Calculated properties

orthorhombic GaAlAsSb (Pmc2<sub>1</sub>) (+1% biaxial strain in the (100) plane) was studied in PBEsol+D3(BJ), where its strain energy equals 2.090 meV/atom and its direction-averaged in-plane stress σ<sub>ip</sub> (positive for tension) equals 1.337 GPa. Within PBEsol, monoclinic Al<sub>2</sub>NP (Cm) (-2% uniaxial strain along [100]) is found to have a strain energy of 3.825 meV/atom and an applied uniaxial stress (σ > 0 for tension) of -4.135 GPa. Within PET-OMAD-S (machine-learned potential), orthorhombic Cu<sub>2</sub>HgGeSe<sub>2</sub>Te<sub>2</sub> (Fmm2) (-1.6% biaxial strain in the (010) plane) is found to have a strain energy of 3.789 meV/atom and a direction-averaged in-plane stress σ<sub>ip</sub> (positive for tension) of -1.500 GPa. double perovskite strontium aluminum niobate (+3% biaxial strain in the (111) plane) was studied in PBEsol, where its strain energy equals 23.11 meV/atom and its direction-averaged in-plane stress σ<sub>ip</sub> (positive for tension) equals 10.38 GPa. Within r2SCAN, orthorhombic calcium indate (CaIn<sub>2</sub>O<sub>4</sub>) (Cmcm) (+1.5% biaxial strain in the (100) plane, other dimensions held) is found to have a strain energy of 6.480 meV/atom and a direction-averaged in-plane stress σ<sub>ip</sub> (positive for tension) of 5.292 GPa. indium antimonide-IV (Cmcm) (+2.4% uniaxial strain along [001]) was studied in r2SCAN (remark: doubtful), where its strain energy equals 1.375 meV/atom. orthorhombic GaAl<sub>3</sub>PAs<sub>3</sub> (Amm2) (+3% biaxial strain in the (001) plane) was studied in PBEsol+D3(BJ), where its strain energy equals 13.02 meV/atom and its direction-averaged in-plane stress σ<sub>ip</sub> (positive for tension) equals 3.109 GPa. Within PBEsol, tetragonal ordered Si<sub>1.5</sub>Ge<sub>0.5</sub>C (I-4m2) (+3% biaxial strain in the (100) plane) (remark: doubtful) is found to have a strain energy of 12.98 meV/atom.